Calculations on a (1 1 0)-oriented surface of stishovite (SiO2) [P4_2/mnm] (11.8 Å slab) with PBE+D3(BJ) (remark: doubtful: it includes the strain energy of another functional's geometry) yield a surface energy of 1.7 J/m2. When SiO2 (amorphous, fused silica) is measured, the mean surface energy is 0.3 J/m² (approximate, solid-vapour).
Calculations on a (1 1 0)-oriented surface of YNbPd [I4mm] (11.4 Å slab) with DFT (LDA) (remark: doubtful: it includes the strain energy of another functional's geometry) yield a surface energy of 1.5 J/m2.